When tetragonal intermetallic Sr2Y (space group I4/mmm, No. 139) (with the lattice vectors of Sr2Ca) is calculated with HSE06 hybrid DFT, the mean carrier speed at the Fermi energy is 2.439 10⁵ m/s.